DFT results

2H-MoTe2 [P63/mmc, no. 194], B(i), dopant-favourable growth limit, μ_B − μ_B(elemental) = -0.23 eV | r2SCAN+rVV10 with HSE06 band edges (remark: a lower state may be missing; not checked against measurements) | formation energy with Fermi level at valence band top (charge +1) 0.94 eV | formation energy with Fermi level at valence band top (charge 0) 1.65 eV | formation energy with Fermi level at valence band top (charge -1) 2.49 eV | formation energy with Fermi level in mid gap 1.53 eV
GeAsSe [Pnna], interstitial Si, in the growth that favours it most, with chemical potentials relative to the elements of -0.51 eV for Si | r2SCAN+rVV10 with HSE06 band edges (remark: a lower state may be missing; not checked against measurements) | formation energy with Fermi level at valence band top (charge +3) 0.94 eV | formation energy with Fermi level at valence band top (charge +2) 0.92 eV | formation energy with Fermi level at valence band top (charge +1) 1.60 eV
ceria (CeO2) [Fm-3m], Ge at the Ce position, optimal growth conditions for doping, Ge at -3.25 eV and Ce at -8.97 eV on a chemical-potential scale where the pure elements are 0 | r2SCAN with HSE06 band edges (remark: not checked against measurements) | formation energy with Fermi level at valence band top (charge +4) -1.93 eV | formation energy with Fermi level at valence band top (charge +3) -1.35 eV | formation energy with Fermi level at valence band top (charge +2) -0.51 eV | formation energy with Fermi level at valence band top (charge +1) 1.25 eV | formation energy with Fermi level at valence band top (charge 0) 1.95 eV | formation energy with Fermi level in mid gap 1.95 eV
wurtzite CdSe [P63mc], P on Cd's site, in the growth that favours it most, with chemical potentials relative to the elements of 0 eV for P and -1.15 eV for Cd | r2SCAN+rVV10 with HSE06 band edges (remark: not checked against measurements) | formation energy with Fermi level at valence band top (charge +2) 0.65 eV | formation energy with Fermi level at valence band top (charge +1) 0.89 eV | formation energy with Fermi level at valence band top (charge 0) 2.38 eV | formation energy with Fermi level at valence band top (charge -1) 4.27 eV | formation energy with Fermi level in mid gap 1.68 eV